{"compound": "scheelite-type barium tungstate", "method": "HSE06", "calculated min. direct gap [eV]": 6.47, "ρ [g/cc]": 6.29, "decomposition energy (negative if stable) [meV/atom]": -113, "measured": "density 6.35 g/cm³ (tetragonal)"}
{"compound": "Fe1 Mn2 Si1", "space_group": "F-43m, #216", "method": "the RPA on formation and cohesion (on r2SCAN's orbitals)", "E_coh (RPA) [eV per atom]": 3.64}